Simulation summary

| Compound | Space group | Case | Functional | Theoretical bandgap energy [eV] |
|---|---|---|---|---|
| RbGaSbH | P3m1, No. 156 | (11-20) slab, 6.5 Å thick film | DFT (LDA) | 0.99 |
| W3Si4 | I4/mmm, No. 139 | (100) slab, 4.8 Å thick film | DFT-HSE06 | 0.00 |